Within r2SCAN, TiRuSi (Ima2) (r2SCAN structure, axes c < a < b) is found to have an average Fermi velocity of 2.86 ×10⁵ m/s.